First-principles data

| Compound | Case | Theory | Remark | log10 of the reactive uptake coefficient at 300 °C, excluding site blocking by the layer |
|---|---|---|---|---|
| reaction Cu(hfac)(vtms)* → Cu(CF3C(O)CC(CF3)O)(vtms)* + H* on Al-terminated θ-CuAl2(001) precovered with 5.5 C2H5 per nm² | 1.83 nm² cell, hfac: hexafluoroacetylacetonate, vtms: vinyltrimethylsilane, SiC5H12 | harmonic transition-state theory on rev-vdW-DF2 | this method missed its lab check on clean surfaces' barriers; the surface itself rearranges; the layer rearranges into a higher form than its reference, and a lower one may exist; any barrier to entering the layer is left out; may be too fast, as any rise to the separated fragments isn't counted | -26.9 |